Simulation summary

According to r²SCAN with HSE06 band edges, P on C's site in LiB13C2 in Imma has a (+/0) charge transition level above the VBM of 1.46 eV, a (+/0) charge transition level below the CBM of 1.93 eV, a (0/-) charge transition level above the VBM of 1.69 eV and a (0/-) charge transition level below the CBM of 1.70 eV. At the r²SCAN+rVV10 with HSE06 band edges level, Hg vacancy in Hg2GeO4 in Fddd (remark: further charges may be stable) shows a (-/2-) charge transition level above the VBM of 1.26 eV and a (-/2-) charge transition level below the CBM of 1.02 eV.